DFT results

GeSe with an amorphous structure, reaction Ge-Ge + NH3 → Ge-NH2 + H-Ge of one molecule with one Ge-Ge bond, at one 2.5 Å bond picked for a low transition state and for a low product, with the attacked Ge bonded to 3 Se and 1 Ge, and the leaving Ge to 4 Ge at angles of 82°, 107° and 112° to the bond by r2SCAN on r2SCAN+rVV10 geometries (remark: not checked against measurements; a learned potential made the glass) → pre-reactive complex energy relative to the separated reactants (free molecule and empty glass) 0.16 eV